Calculated properties

Li2PdF6 [P4_2/mnm] was studied in r²SCAN shifted to the HSE06 gap, where its refractive index at long wavelengths equals 1.71, its electronic permittivity equals 2.93, its refractive index at 589 nm equals 1.75, its birefringence at long wavelengths equals 0.078, its birefringence at 589 nm equals 0.087 and its Abbe number equals 27.